LC-ωPBE-D3(BJ)/SMD//B3LYP-D4 run on aqueous-phase Si–O bond scission in the SiO₂ model cluster Si(OSiH₃)₂F-OSiH₃ by H2O with the assistance of H₂PO₄⁻, 3 further explicit waters, etchant at 1 mol/L, associative path (remark: this method missed its lab check) finished: relative Gibbs energy of the pre-reactive complex (25 °C, separated reactants as zero) = 23.3 kJ mol⁻¹, G(TS1) − G(separated reactants) for Si–O formation at 25 °C = 49.0 kJ mol⁻¹, G_rel of the 1st intermediate (adduct, T = 25 °C, referenced to separated reactants) = 36.6 kJ mol⁻¹, Gibbs free energy of the second transition state (H transfer) relative to the separated reactants at 25 °C = 38.8 kJ mol⁻¹, ΔG of the second intermediate vs. separated reactants (adduct, 25 °C) = 33.8 kJ mol⁻¹, free energy of adduct intermediate IM3 with respect to the isolated reactants at 25 °C = 44.0 kJ mol⁻¹
ωB97M-V/SMD//B3LYP-D4 run on wet-etch step in which H₃PO₄ in water breaks the Ga-O bond of the Ga₂O₃ cluster model Ga(OH)₂(H₂O)-OGa(OH)₂(H₂O), 3 further explicit waters, etchant at 1 mol/L, a path on which the metal first binds the new group (remark: this method missed its lab check; includes the metal's uptake of water; the metal may hold too few waters; forms with a further bridge, which can be much lower, were left out) finished: relative Gibbs energy of the pre-reactive complex (25 °C, separated reactants as zero) = -6.0 kJ mol⁻¹, G(TS1) − G(separated reactants) for Ga–O formation at 25 °C = 5.4 kJ mol⁻¹, relative Gibbs energy ΔG of the intermediate (bond uncleaved, incoming non-water group bound to the metal, 25 °C, separated reactants as zero) = -43.8 kJ mol⁻¹, Gibbs energy at 25 °C of the second transition state, where the gallium–oxygen bond breaks, referenced to infinitely separated reactants = -8.7 kJ mol⁻¹, Gibbs free energy of the product complex relative to the separated reactants at 25 °C = -23.2 kJ mol⁻¹
ωB97M-V/C-PCM//B3LYP-D4 run on Si–N bond cleavage by HF together with H₃O⁺ in the silicon nitride cluster model Si(NH₂)₃-NHSiF₃ in aqueous solution, 3 further explicit waters, etchant at 1 mol/L, its parts already together, associative path (remark: this method missed its lab check) finished: relative Gibbs energy of the pre-reactive complex (25 °C, separated reactants as zero) = -22.2 kJ mol⁻¹, first transition-state free energy with respect to infinitely separated reactants (silicon–oxygen bond formation and hydrogen transfer, 25 °C) = -9.8 kJ mol⁻¹, G_rel of the 1st intermediate (adduct, T = 25 °C, referenced to separated reactants) = -31.3 kJ mol⁻¹, ΔG of the second intermediate vs. separated reactants (adduct, 25 °C) = -84.4 kJ mol⁻¹, Gibbs energy ΔG of transition state 3 (hydrogen transfer step) with respect to infinitely separated reactants at 25 °C = -69.6 kJ mol⁻¹, free energy of adduct intermediate IM3 with respect to the isolated reactants at 25 °C = -78.7 kJ mol⁻¹
LC-ωPBE-D3(BJ)/SMD//B3LYP-D4 run on aqueous cleavage of the Si-O bond of Si(OH)2-O in the ring Si(OH)2O(Si(OH)2O)2 (a cluster model of strained SiO2) by F⁻, 3 further explicit waters, etchant at 1 mol/L, associative path (remark: this method missed its lab check) finished: relative Gibbs energy of the pre-reactive complex (25 °C, separated reactants as zero) = -8.3 kJ mol⁻¹, G(TS1) − G(separated reactants) for Si–F formation at 25 °C = 37.5 kJ mol⁻¹, free energy of the adduct intermediate relative to the isolated reactants at 25 °C = 10.9 kJ mol⁻¹, Gibbs energy at 25 °C of the second transition state, where the silicon–oxygen bond breaks, referenced to infinitely separated reactants = 51.6 kJ mol⁻¹, Gibbs free energy of the product complex relative to the separated reactants at 25 °C = 20.9 kJ mol⁻¹
LC-ωPBE-D3(BJ)/SMD//B3LYP-D4 run on aqueous cleavage of the Si-B bond of Si(OH)3-BH3⁻ (a cluster model of boron-doped silicon) by water, 3 further explicit waters, in pure water, direct path with no adduct (remark: this method missed its lab check) finished: relative Gibbs energy of the pre-reactive complex (25 °C, separated reactants as zero) = 16.6 kJ mol⁻¹, Gibbs energy of the first transition state relative to the separated reactants (2 H transfers, 25 °C) = 138.3 kJ/mol, free energy at 25 °C of the 1st intermediate, before bond scission, taking the separated reactants as zero = 68.8 kJ mol⁻¹, Gibbs energy ΔG at 25 °C of transition state 2 (2 hydrogen transfers) referenced to infinitely separated reactants = 68.6 kJ mol⁻¹, Gibbs energy of the second intermediate relative to the separated reactants (with the bond whole, 25 °C) = 38.9 kJ/mol, Gibbs energy of the third transition state relative to the separated reactants (Si-O forms, Si-B breaks and 3 H transfers, 25 °C) = 72.5 kJ/mol
DLPNO-CCSD(T)/CBS//B3LYP-D4 plus ωB97M-V/SMD solvation run on the aqueous cleavage of the Si-Si bond of Si(OH)F2-SiH3 (a cluster model of silicon) by HF2⁻, 3 further explicit waters, etchant at 1 mol/L, associative path (remark: this method missed its lab check) finished: relative Gibbs energy of the pre-reactive complex (25 °C, separated reactants as zero) = 22.7 kJ mol⁻¹, first transition-state free energy with respect to infinitely separated reactants (silicon–fluorine bond formation and hydrogen transfer, 25 °C) = 29.3 kJ mol⁻¹, G_rel of the 1st intermediate (adduct, T = 25 °C, referenced to separated reactants) = 4.2 kJ mol⁻¹, G_rel of TS2 (Si–F forming, 3 × H transfer, 25 °C, zero at isolated reactants) = 50.5 kJ mol⁻¹, ΔG of the second intermediate vs. separated reactants (adduct, 25 °C) = -3.9 kJ mol⁻¹, Gibbs energy of the third transition state relative to the separated reactants (Si-Si breaks, 25 °C) = 58.3 kJ/mol
r²SCAN-D4/SMD//B3LYP-D4 run on the aqueous cleavage of the Si-N bond of SiH3-NHSiH3 (a cluster model of hydrogen-rich nitride or polysilazane) by HF with H3O⁺, 3 further explicit waters, etchant at 1 mol/L, its parts already together, associative path (remark: this method missed its lab check) finished: relative Gibbs energy of the pre-reactive complex (25 °C, separated reactants as zero) = 21.5 kJ mol⁻¹, first transition-state free energy with respect to infinitely separated reactants (silicon–fluorine bond formation and hydrogen transfer, 25 °C) = 33.0 kJ mol⁻¹, free energy of the adduct intermediate relative to the isolated reactants at 25 °C = -21.3 kJ mol⁻¹, Gibbs energy at 25 °C of the second transition state, where the silicon–nitrogen bond breaks, referenced to infinitely separated reactants = -5.7 kJ mol⁻¹, Gibbs free energy of the product complex relative to the separated reactants at 25 °C = -40.6 kJ mol⁻¹
ωB97M-V/SMD//B3LYP-D4 run on ethylenediamine-assisted Si–O hydrolysis step in the aqueous etching of SiO₂ (modeled by the SiF₃-OSiH₃ cluster), 3 further explicit waters, etchant at 1 mol/L, associative path (remark: this method missed its lab check) finished: relative Gibbs energy of the pre-reactive complex (25 °C, separated reactants as zero) = 29.9 kJ mol⁻¹, G_rel of the 1st intermediate (adduct, T = 25 °C, referenced to separated reactants) = -54.6 kJ mol⁻¹, Gibbs free energy of TS2 (Si–O bond formation with H transfer) relative to the separated reactants at 25 °C = -16.1 kJ mol⁻¹, ΔG of the second intermediate vs. separated reactants (adduct, 25 °C) = -44.6 kJ mol⁻¹, ΔG(isolated reactants → TS3) at 25 °C with Si-O bond breaking and H transfer in TS3 = -15.6 kJ mol⁻¹, Gibbs free energy of the product complex relative to the separated reactants at 25 °C = -48.6 kJ mol⁻¹